With r²SCAN+rVV10, we obtain for a-Al0.82Sr0.13Zr0.05Ox (remark: a learned potential made the glass; this method failed its lab check; its conductivities tend to be low) an Allen–Feldman κ at 100 K of 0.489 W/mK, an Allen–Feldman κ at 150 K of 0.743 W/mK, an Allen–Feldman κ at 200 K of 0.934 W/mK, an Allen–Feldman κ at 250 K of 1.08 W/mK, an Allen–Feldman κ at 400 K of 1.31 W/mK and an Allen–Feldman κ at 500 K of 1.39 W/mK.
Calculations on a-Se0.73Si0.16Te0.11 with r²SCAN+rVV10 (remark: a learned potential made the glass; this method failed its lab check; its conductivities tend to be low) yield an Allen–Feldman κ at 600 K of 0.132 W/mK.
With r²SCAN+rVV10, we obtain for a-Hf0.53Sr0.3Sc0.17Ox (remark: a learned potential made the glass; this method failed its lab check; its conductivities tend to be low) an Allen–Feldman κ at 100 K of 0.381 W/mK, an Allen–Feldman κ at 150 K of 0.512 W/mK, an Allen–Feldman κ at 200 K of 0.607 W/mK, an Allen–Feldman κ at 250 K of 0.673 W/mK, an Allen–Feldman κ at 400 K of 0.777 W/mK and an Allen–Feldman κ at 500 K of 0.808 W/mK.
Calculations on amorphous Sb51Ge17Se26Te6 with r²SCAN+rVV10 (remark: a learned potential made the glass; this method failed its lab check; its conductivities tend to be low) yield an Allen–Feldman κ at 600 K of 0.172 W/mK.
Calculations on amorphous silicon yttrium oxynitride (Si0.61Y0.39O1.451N0.236) with r²SCAN+rVV10 (remark: a learned potential made the glass; this method failed its lab check; its conductivities tend to be low) yield an Allen–Feldman κ at 100 K of 0.402 W/mK, an Allen–Feldman κ at 150 K of 0.549 W/mK, an Allen–Feldman κ at 200 K of 0.650 W/mK, an Allen–Feldman κ at 250 K of 0.722 W/mK, an Allen–Feldman κ at 400 K of 0.847 W/mK and an Allen–Feldman κ at 500 K of 0.891 W/mK.
Calculations on amorphous silicon zirconium aluminum oxynitride (Si0.79Zr0.16Al0.05O0.867N0.739) with r²SCAN+rVV10 (remark: a learned potential made the glass; this method failed its lab check; its conductivities tend to be low) yield an Allen–Feldman κ at 100 K of 0.419 W/mK, an Allen–Feldman κ at 150 K of 0.629 W/mK, an Allen–Feldman κ at 200 K of 0.785 W/mK, an Allen–Feldman κ at 250 K of 0.901 W/mK, an Allen–Feldman κ at 400 K of 1.11 W/mK and an Allen–Feldman κ at 500 K of 1.18 W/mK.
With r²SCAN+rVV10, we obtain for amorphous Hf87Ta13 oxide (remark: a learned potential made the glass; this method failed its lab check; its conductivities tend to be low) an Allen–Feldman κ at 600 K of 0.980 W/mK.
With r²SCAN+rVV10, we obtain for amorphous hafnium scandium aluminum oxynitride (Hf0.6Sc0.3Al0.1O1.075N0.483) (remark: a learned potential made the glass; this method failed its lab check; its conductivities tend to be low) an Allen–Feldman κ at 600 K of 0.974 W/mK.
With r²SCAN+rVV10, we obtain for a-Te0.86Sb0.08As0.06 (remark: a learned potential made the glass; this method failed its lab check; its conductivities tend to be low) an Allen–Feldman κ at 600 K of 0.145 W/mK.
Calculations on amorphous Sb16Se50Te34 with r²SCAN+rVV10 (remark: a learned potential made the glass; this method failed its lab check; its conductivities tend to be low) yield an Allen–Feldman κ at 600 K of 0.145 W/mK.
With r²SCAN+rVV10, we obtain for amorphous SiC:H (35 at.% Si, 42 at.% C and 23 at.% H, 2.383 g/cm3) (remark: a learned potential made the glass; this method failed its lab check; its conductivities tend to be low) an Allen–Feldman κ at 600 K of 1.25 W/mK.
Calculations on a-Si0.59Mg0.33Al0.08Ox with r²SCAN+rVV10 (remark: a learned potential made the glass; this method failed its lab check; its conductivities tend to be low) yield an Allen–Feldman κ at 100 K of 0.486 W/mK, an Allen–Feldman κ at 150 K of 0.698 W/mK, an Allen–Feldman κ at 200 K of 0.844 W/mK, an Allen–Feldman κ at 250 K of 0.946 W/mK, an Allen–Feldman κ at 400 K of 1.12 W/mK and an Allen–Feldman κ at 500 K of 1.18 W/mK.
With r²SCAN+rVV10, we obtain for amorphous Si68C22O10 at 2.239 g/cm³ (remark: a learned potential made the glass; this method failed its lab check; its conductivities tend to be low) an Allen–Feldman κ at 600 K of 0.752 W/mK.
Calculations on a-Al0.64Sr0.22Hf0.07Si0.07Ox with r²SCAN+rVV10 (remark: a learned potential made the glass; this method failed its lab check; its conductivities tend to be low) yield an Allen–Feldman κ at 100 K of 0.411 W/mK, an Allen–Feldman κ at 150 K of 0.587 W/mK, an Allen–Feldman κ at 200 K of 0.715 W/mK, an Allen–Feldman κ at 250 K of 0.809 W/mK, an Allen–Feldman κ at 400 K of 0.965 W/mK and an Allen–Feldman κ at 500 K of 1.02 W/mK.
With r²SCAN+rVV10, we obtain for a-Ta0.62La0.38Ox (remark: a learned potential made the glass; this method failed its lab check; its conductivities tend to be low) an Allen–Feldman κ at 600 K of 0.792 W/mK.
Calculations on amorphous Si86Mg14 oxynitride with 25% N with r²SCAN+rVV10 (remark: a learned potential made the glass; this method failed its lab check; its conductivities tend to be low) yield an Allen–Feldman κ at 100 K of 0.465 W/mK, an Allen–Feldman κ at 150 K of 0.688 W/mK, an Allen–Feldman κ at 200 K of 0.848 W/mK, an Allen–Feldman κ at 250 K of 0.965 W/mK, an Allen–Feldman κ at 400 K of 1.17 W/mK and an Allen–Feldman κ at 500 K of 1.25 W/mK.
Calculations on amorphous aluminum scandium silicon oxynitride (Al0.63Sc0.23Si0.14O0.628N0.628) with r²SCAN+rVV10 (remark: a learned potential made the glass; this method failed its lab check; its conductivities tend to be low) yield an Allen–Feldman κ at 600 K of 1.62 W/mK.
Calculations on a-Se0.44Sb0.27As0.17Ge0.12 with r²SCAN+rVV10 (remark: a learned potential made the glass; this method failed its lab check; its conductivities tend to be low) yield an Allen–Feldman κ at 600 K of 0.151 W/mK.
Calculations on a-Sn0.58Zn0.27W0.15Ox with r²SCAN+rVV10 (remark: a learned potential made the glass; this method failed its lab check; its conductivities tend to be low) yield an Allen–Feldman κ at 100 K of 0.398 W/mK, an Allen–Feldman κ at 150 K of 0.524 W/mK, an Allen–Feldman κ at 200 K of 0.609 W/mK, an Allen–Feldman κ at 250 K of 0.669 W/mK, an Allen–Feldman κ at 400 K of 0.765 W/mK and an Allen–Feldman κ at 500 K of 0.795 W/mK.
With r²SCAN+rVV10, we obtain for a-Se0.71Ag0.22In0.07 (remark: a learned potential made the glass; this method failed its lab check; its conductivities tend to be low) an Allen–Feldman κ at 600 K of 0.181 W/mK.
Calculations on amorphous Si60H19N11C10 at 2.290 g/cm³ with r²SCAN+rVV10 (remark: a learned potential made the glass; the alloy has partly unmixed; this method failed its lab check; its conductivities tend to be low) yield an Allen–Feldman κ at 600 K of 0.742 W/mK.
With r²SCAN+rVV10, we obtain for a-Ge0.5Te0.3Sb0.15Sn0.05 (remark: a learned potential made the glass; this method failed its lab check; its conductivities tend to be low) an Allen–Feldman κ at 100 K of 0.166 W/mK, an Allen–Feldman κ at 150 K of 0.176 W/mK, an Allen–Feldman κ at 200 K of 0.180 W/mK, an Allen–Feldman κ at 250 K of 0.182 W/mK, an Allen–Feldman κ at 400 K of 0.184 W/mK and an Allen–Feldman κ at 500 K of 0.185 W/mK.
With r²SCAN+rVV10, we obtain for a-Sn0.76Mg0.24Ox (remark: a learned potential made the glass; this method failed its lab check; its conductivities tend to be low) an Allen–Feldman κ at 100 K of 0.426 W/mK, an Allen–Feldman κ at 150 K of 0.583 W/mK, an Allen–Feldman κ at 200 K of 0.696 W/mK, an Allen–Feldman κ at 250 K of 0.776 W/mK, an Allen–Feldman κ at 400 K of 0.902 W/mK and an Allen–Feldman κ at 500 K of 0.941 W/mK.
Calculations on amorphous Si57N43 at 2.510 g/cm³ with r²SCAN+rVV10 (remark: a learned potential made the glass; this method failed its lab check; its conductivities tend to be low) yield an Allen–Feldman κ at 600 K of 1.13 W/mK.